Cu$_{2}$GeO$_{3}$ (No. 44) by r²SCAN+SOC (remark: The undoped crystal's own electrons and holes change the coefficient by 10 μV/K or more up to 10²⁰ per cm³ at 300 K, up to 10²¹ at 600 K and up to 10²¹ at 900 K, and the second set's often at heavier doping and lower temperature too. Those values, of which some even have their sign reversed, hang on the gap, and on giving electrons and holes the same relaxation time. r2SCAN can close a real gap. HSE06 gives these bands a gap of 1.30 eV) -> undoped Seebeck coefficient (a, 300 K) -77 μV/K, undoped Seebeck coefficient (a, 600 K) -74 μV/K, undoped Seebeck coefficient (a, 900 K) -82 μV/K, undoped Seebeck coefficient (b, 300 K) -83 μV/K, undoped Seebeck coefficient (b, 600 K) -95 μV/K, undoped Seebeck coefficient (b, 900 K) -106 μV/K
As$_{3}$Be$_{2}$Ge$_{2}$P (No. 5) by r²SCAN+SOC (remark: The undoped crystal's own electrons and holes change the coefficient by 10 μV/K or more up to 10¹⁸ per cm³ at 900 K, and the second set's often at heavier doping and lower temperature too. Those values hang on the gap, and on giving electrons and holes the same relaxation time. r2SCAN usually makes a gap too narrow. HSE06 gives these bands a gap of 1.24 eV) -> undoped Seebeck coefficient (600 K) 57 μV/K, undoped Seebeck coefficient (900 K) 56 μV/K
SbSBr (antimony sulfobromide) (No. 62) by r²SCAN+SOC -> undoped Seebeck coefficient (900 K) -660 μV/K
trigonal magnesium bismuthide by HSE06+SOC -> undoped Seebeck coefficient (a, 300 K) -45 μV/K, undoped Seebeck coefficient (a, 600 K) -76 μV/K, undoped Seebeck coefficient (a, 900 K) -96 μV/K, undoped Seebeck coefficient (c, 300 K) -23 μV/K, undoped Seebeck coefficient (c, 600 K) -37 μV/K, undoped Seebeck coefficient (c, 900 K) -45 μV/K
silver magnesium tin selenide Ag$_{2}$MgSnSe$_{4}$ (No. 121) by r²SCAN+SOC (remark: The undoped crystal's own electrons and holes change the coefficient by 10 μV/K or more up to 10¹⁸ per cm³ at 600 K and up to 10¹⁹ at 900 K, and the second set's often at heavier doping and lower temperature too. Those values, of which some even have their sign reversed, hang on the gap, and on giving electrons and holes the same relaxation time. r2SCAN usually makes a gap too narrow. HSE06 gives these bands a gap of 0.97 eV) -> undoped Seebeck coefficient (300 K) -553 μV/K, undoped Seebeck coefficient (600 K) -268 μV/K, undoped Seebeck coefficient (900 K) -173 μV/K
barium cadmium antimonide Ba$_{3}$Cd$_{2}$Sb$_{4}$ (No. 12) by r²SCAN+SOC (remark: The undoped crystal's own electrons and holes change the coefficient by 10 μV/K or more up to 10²⁰ per cm³ at 300 K, up to 10²⁰ at 600 K and up to 10²¹ at 900 K, and the second set's often at heavier doping and lower temperature too. Those values, of which some even have their sign reversed, hang on the overlap, and on giving electrons and holes the same relaxation time. r2SCAN can close a real gap. HSE06 gives these bands no gap) -> undoped Seebeck coefficient (best conducting, 300 K) -14 μV/K, undoped Seebeck coefficient (best conducting, 600 K) -42 μV/K, undoped Seebeck coefficient (best conducting, 900 K) -62 μV/K, undoped Seebeck coefficient (second, 300 K) -7 μV/K, undoped Seebeck coefficient (second, 600 K) 22 μV/K, undoped Seebeck coefficient (second, 900 K) 36 μV/K
kesterite AgCuSe$_{4}$SnZn by HSE06+SOC -> undoped Seebeck coefficient (a, 600 K) -457 μV/K, undoped Seebeck coefficient (a, 900 K) -296 μV/K, undoped Seebeck coefficient (c, 600 K) -434 μV/K, undoped Seebeck coefficient (c, 900 K) -267 μV/K
Zn2Sn2SbAs3 (C2) by HSE06+SOC -> undoped Seebeck coefficient (third, 300 K) -718 μV/K, undoped Seebeck coefficient (third, 600 K) -354 μV/K, undoped Seebeck coefficient (third, 900 K) -238 μV/K
Ag$_{2}$BaGeSSe$_{3}$ (No. 1) by r²SCAN+SOC (remark: The undoped crystal's own electrons and holes change the coefficient by 10 μV/K or more up to 10¹⁹ per cm³ at 900 K, and the second set's often at heavier doping and lower temperature too. Those values hang on the gap, and on giving electrons and holes the same relaxation time. r2SCAN usually makes a gap too narrow. HSE06 gives these bands a gap of 1.13 eV) -> undoped Seebeck coefficient (best conducting, 300 K) 154 μV/K, undoped Seebeck coefficient (best conducting, 600 K) 34 μV/K, undoped Seebeck coefficient (best conducting, 900 K) 9 μV/K, undoped Seebeck coefficient (second, 300 K) 161 μV/K, undoped Seebeck coefficient (second, 600 K) 71 μV/K, undoped Seebeck coefficient (second, 900 K) 52 μV/K
WC-type niobium nitride by HSE06+SOC -> undoped Seebeck coefficient (300 K) 6 μV/K, undoped Seebeck coefficient (600 K) 26 μV/K, undoped Seebeck coefficient (900 K) 48 μV/K
bismuth ruthenium selenide BiRuSe (No. 14) by r²SCAN+SOC (remark: The undoped crystal's own electrons and holes change the coefficient by 10 μV/K or more up to 10¹⁹ per cm³ at 600 K and up to 10²⁰ at 900 K, and the second set's often at heavier doping and lower temperature too. Those values, of which some even have their sign reversed, hang on the gap, and on giving electrons and holes the same relaxation time. r2SCAN usually makes a gap too narrow. HSE06 gives these bands a gap of 0.80 eV) -> undoped Seebeck coefficient (third, 300 K) 402 μV/K, undoped Seebeck coefficient (third, 600 K) 144 μV/K, undoped Seebeck coefficient (third, 900 K) 16 μV/K
CdSeTe$_{4}$Zn$_{4}$ (No. 44) by r²SCAN+SOC -> undoped Seebeck coefficient (900 K) -499 μV/K
Au$_{2}$GeSe$_{4}$Sr (No. 23) by HSE06+SOC -> undoped Seebeck coefficient (a, 600 K) -584 μV/K, undoped Seebeck coefficient (a, 900 K) -394 μV/K, undoped Seebeck coefficient (b, 600 K) -138 μV/K, undoped Seebeck coefficient (b, 900 K) -90 μV/K, undoped Seebeck coefficient (c, 600 K) 323 μV/K, undoped Seebeck coefficient (c, 900 K) 240 μV/K
changchengite (BiIrS) by r²SCAN+SOC (remark: The undoped crystal's own electrons and holes change the coefficient by 10 μV/K or more up to 10¹⁹ per cm³ at 900 K, and the second set's often at heavier doping and lower temperature too. Those values hang on the gap, and on giving electrons and holes the same relaxation time. r2SCAN usually makes a gap too narrow. HSE06 gives these bands a gap of 1.20 eV) -> undoped Seebeck coefficient (600 K) 129 μV/K, undoped Seebeck coefficient (900 K) 82 μV/K
LaAuSn intermetallic (No. 186) by r²SCAN+SOC (remark: The undoped crystal's own electrons and holes change the coefficient by 10 μV/K or more up to 10²⁰ per cm³ at 300 K, up to 10²⁰ at 600 K and up to 10²⁰ at 900 K, and the second set's often at heavier doping and lower temperature too. Those values, of which some even have their sign reversed, hang on the overlap, and on giving electrons and holes the same relaxation time. r2SCAN can close a real gap) -> undoped Seebeck coefficient (300 K) -23 μV/K, undoped Seebeck coefficient (600 K) -15 μV/K, undoped Seebeck coefficient (900 K) 5 μV/K
Cu2Ga2TeS3 (C2) by HSE06+SOC -> undoped Seebeck coefficient (best conducting, 900 K) -625 μV/K, undoped Seebeck coefficient (second, 900 K) -618 μV/K, undoped Seebeck coefficient (third, 900 K) -611 μV/K